With HSE03, we obtain for a (100)-oriented monoclinic Ga5Al7 surface [C2/m] (19.7 Å film) (remark: doubtful) a density of states within about 0.2 eV of the Fermi level of 0.351 states/eV per atom. Calculations on a (100)-oriented monoclinic ordered CdS0.4Se0.6 surface [C2] (18.9 Å film) with DFT-LDA (remark: doubtful: it includes the strain energy of another functional's geometry) yield a surface energy of 0.8 J/m². Calculations on a (10-10)-oriented hexagonal BaTlSb surface [P63mc] (4.2 Å film) with r²SCAN (remark: doubtful: it includes the strain energy of another functional's geometry) yield a surface energy of 0.7 J/m². Calculations on HfTiPd4 [Cmmm] with WC (remark: doubtful: it includes the strain energy of another functional's geometry) yield an energy of formation of -0.7 eV per atom. With HSE, we obtain for a (110)-oriented tetragonal Ti4WRu3 surface [P4/mmm] (6.5 Å film) a calculated band gap of 0.0 eV. Calculations on lanthanum replacing yttrium (3-fold site) in rhombohedral Y2PTe [R3m] (1 in 14) with r2SCAN+SOC yield a density of states within about 0.4 eV of the Fermi level of 0.426 states/eV per atom. Calculations on a neutral hafnium-site vacancy (site 2 of 2) in orthorhombic ordered HfTa0.5Nb0.5O4 [Cmm2] (24-atom cell, from the pure elements) with GGA-PBEsol yield a defect formation energy of 2.5 eV. With HSE, we obtain for zirconium replacing hafnium (site 3 of 4) in rhombohedral Hf4Cr3C2N5 [R3m] (25% Zr) a net spin moment of the cell of 7.506 μB and a largest spin moment on one atom of 2.563 μB. With GGA-PBEsol, we obtain for a neutral iodine-site vacancy (3-fold site) in alpha-Cs2CdI4 (28-atom cell) a net spin moment of the cell of 1 μB and a largest spin moment on one atom of 0.283 μB. With GGA-PBEsol, we obtain for a neutral arsenic antisite on the nickel site (site 1 of 2) in triclinic Zr2TiPd2Ni2As4 [P1] (33-atom cell, from the pure elements) a defect formation energy of 2.9 eV. Calculations on a neutral iodine antisite on the chlorine site in rhombohedral KICl2 [R-3m] (28-atom cell, from the pure elements) with HSE yield a defect formation energy of 0.6 eV. With r2SCAN-L, we obtain for Zr8Fe3Pt [C222] a density of states within about 0.4 eV of the Fermi level of 1.108 states/eV per atom.